crystal & space group & functional & average volume per atom [Å³ per atom] \\
\hline
HfTi$_{3}$C$_{4}$ & Pm-3m & DFT (PBEsol) & 11 \\
Ca$_{4}$SnAs & P4/mmm & optB88-vdW & 31 \\